Task: estimate the PBEsol+DMFT result for Mn3Ge (P63/mmc).
Answer: highest long-lived on-site d-electron moment in the paramagnetic (PM) phase 1.531 μ_B, maximum instantaneous local moment of a d shell 2.425 μ_B and quasi-particle mass in units of the bare band mass 3.571

Task: estimate the PET-MAD-S 1.6 (machine-learned potential) result for V2W2CN3 (Pm).
Answer: bulk modulus B 280 GPa

Task: estimate the r2SCANh result for GaPSSe3 (P1).
Answer: theoretical smallest direct gap 2.944 eV

Q: What does rev-vdW-DF2 give for rhombohedral graphite (carbon) (biaxially strained by -1.6% in the (0001) plane) (remark: without LO-TO splitting)?
A: The ω_max(Γ) is 1653 1/cm.
Experiment gives unstrained C (diamond, Fd-3m) a highest zone-centre phonon of 1332 cm⁻¹ (single crystal, Raman).

Task: estimate the PET-OMAD-S+D3(BJ) (machine-learned potential) result for CdSrBaAs2 (Cmc21).
Answer: volume 28.0 Å³ per atom

Task: estimate the DFT-r2SCAN result for ZnAuZr (I4mm).
Answer: c13 118.5 GPa, c33 154.7 GPa, c44 68.77 GPa, free-carrier plasma energy averaged over all directions 5.220 eV, in-plane Drude plasma frequency 5.280 eV and bare c-axis plasma frequency ωp,c 5.096 eV

Task: estimate the DFT-HSE06 result for Ga2Al4N5P (P3m1).
Answer: formation energy from the elements -0.91 eV/atom

Task: estimate the DFT-r2SCAN result for ilmenite-type ZnTiO3 (R-3) (-1.2% biaxial strain in the (0001) plane) (remark: without LO-TO splitting).
Answer: ω_max(Γ) 721 1/cm

Q: What does PET-OMat-S (machine-learned potential) give for Pb5Ge4Si3 (P3m1)?
A: The bulk modulus B is 41 GPa.

Task: estimate the DFT-PBEsol result for ordered Cd0.5Zn0.5SnAs2 (I-4) (at a pressure of 4.5 GPa).
Answer: lowest zone-center optical phonon frequency (negative if imaginary) 36.45 1/cm

Task: estimate the DFT-r2SCAN result for AgAl3 (Pmmn).
Answer: density of states N(E) averaged over approximately EF ± 0.2 eV 0.271 states/eV per atom

Task: estimate the HISS result for In4Mo (Im-3m).
Answer: density of states N(E) averaged over approximately EF ± 0.2 eV 0.035 states/eV per atom, VRH shear modulus G 59.31 GPa, Hill-averaged Young's modulus 144.1 GPa, c11 154.5 GPa, c12 49.14 GPa and c44 64.20 GPa

Task: estimate the DFT-PBEsol result for RhCo3Si8 (Pm-3m).
Answer: volume 13.1 Å³ per atom

Q: What does DFT-PBEsol give for TiTlLiF6 (P312)?
A: The ΘD (elastic) is 220.1 K.

Task: estimate the DFT-PBEsol result for β-divanadium nitride.
Answer: density of states N(E) averaged over approximately EF ± 0.2 eV 0.542 states/eV per atom

Task: estimate the DFT-HSE06 result for SnTiBa2S6 (Fm-3m).
Answer: polycrystalline longitudinal elastic wave velocity vl 5.312 km/s, transverse acoustic velocity vT in polycrystalline form 2.938 km/s and ΘD (elastic) 339.9 K

Q: What does DD-RSH-CAM give for PtRb2Se2 (Immm) (lattice fixed to that of Rb2PtS2)?
A: The theoretical VBM–CBM gap is 2.75 eV.

Task: estimate the DFT-HSE06 result for Rh3CaSiGe (P-6m2).
Answer: lowest zone-center optical phonon frequency (negative if imaginary) 83.76 1/cm

Task: estimate the DFT-HSE06 result for CoCrN2 (P63mc) (remark: doubtful: a missing or small moment may come from starting with too little spin, or none).
Answer: lowest zone-center optical phonon frequency (negative if imaginary) 86.38 1/cm

Task: estimate the DFT-HSE06 result for CuIn (Cmcm).
Answer: theoretical VBM–CBM gap 0.00 eV

Q: What does DFT-PBEsol give for ScPd2InGa2 (P-3m1)?
A: The lowest zone-center optical phonon frequency (negative if imaginary) is 61.42 1/cm.

Q: What does PET-OMat-S (machine-learned potential) give for ordered In0.5Ga0.5S (Pmn21) (remark: doubtful: it relaxed to a cell whose proportions differ from the given one's by over 8%; without LO-TO splitting)?
A: The ω_max(Γ) is 350 1/cm.

Q: What does DFT-HSE06 give for LaAgMo2O8 (silver lanthanum double molybdate) (I-4) (biaxially strained by -1.5% in the (001) plane)?
A: The theoretical VBM–CBM gap is 3.94 eV.

Task: estimate the DFT-HSE06 result for Sn2Pb3MgSe6 (P3m1).
Answer: theoretical VBM–CBM gap 0.31 eV